Simulation summary

- Cs2HgS2 (I4/mmm): HSE06 volume per atom 44 Å³ per atom
- ZnMg4S4Se (R3m): r2SCAN+rVV10 effective mass of electrons 0.22 m0
- Na2Rb2SeTe (P4mm): PBEsol+SOC volume per atom 33 Å³ per atom
- SnCaTe2 (P4/mmm): PBEsol (remark: without LO-TO splitting) highest Γ-point phonon frequency 172 cm-1
- NbW3Mo6 (Amm2): PBEsol (remark: doubtful: it relaxed to a cell whose proportions differ from the given one's by over 8%) ΔE_f 0.0 eV atom⁻¹
- ZnTl2La3 (P-3m1): r²SCAN ΔE_f -0.5 eV atom⁻¹
- ScInN2 (R-3m), at 15 GPa: WC volume per atom 11 Å³ per atom
- epsilon1-Cu3Ge (Pmmn), -1.5% biaxial strain in the (001) plane: PET-OMat-S (machine-learned potential) strain energy per atom 3.158 meV/atom, direction-averaged in-plane stress σ_ip (positive for tension) -2.740 GPa
- PtZrSi2 (R-3m): MS2 density of states within about 0.2 eV of the Fermi energy 0.234 states/eV per atom, Fermi velocity averaged over the Fermi surface 6.001 10⁵ m/s
- GaAl3P2Bi2 (R3m), (0001) biaxial strain, ε = -0.75%: HSE06 calculated band gap 0.0 eV
- B2AsP (P-4m2): MS1 ΔE_mix vs. F-43m BP and F-43m BAs 16.50 meV/atom
- Zn5Ni4Cu (P4/mmm): HISS density of states within about 0.2 eV of the Fermi energy 0.226 states/eV per atom
- Rb2TeO3 (P321), -1.5% biaxial strain in the (0001) plane: PBEsol strain energy per atom 1.849 meV/atom, direction-averaged in-plane stress σ_ip (positive for tension) -0.889 GPa
- Ca2C (Fm-3m): HSE06 minimum optical phonon frequency ω_min at the Γ point (imaginary modes negative) 232.9 cm-1
- CoIr3 (Pm-3m): PBEsol+SOC density of states within about 0.2 eV of the Fermi energy 1.372 states/eV per atom
- NbCaO3 (Imma): LDA (remark: doubtful: it includes the strain energy of another functional's geometry) ΔE_f -3.1 eV atom⁻¹
- RbRhSe2 (R-3m): PBEsol effective mass of electrons 0.26 m0
- NiPt2Co (P2/m), (001) biaxial strain, ε = +2.4%: LAK magnetic moment 0.9 μB per atom
- MgSe (P42/mnm), +1.6% biaxial strain in the (100) plane, other dimensions held: r²SCAN calculated smallest direct gap 3.150 eV [experimental value: unstrained MgSe (zinc blende, F-43m): band gap = 4.05 eV (300 K)]
- RuTaSb (F-43m): PBEsol ΔE_f -0.4 eV atom⁻¹
- Ni3PtO6 (R3), +3% (0001) biaxial strain, out-of-plane dimension fixed: LDA+U largest atomic spin magnetic moment 1.654 μ_B
- GaZnYMg (F-43m), using the MgYAuGa cell parameters: r²SCAN (remark: doubtful) intrinsic resistivity at 300 K 18 μΩ-cm
- La2NaC3O9F (P-6m2): SevenNet-l3i5 (machine-learned potential) bulk modulus 86 GPa
- PbIn2CaBr6 (R3), +1.5% strain applied along the [0001] axis: r²SCAN static k value 18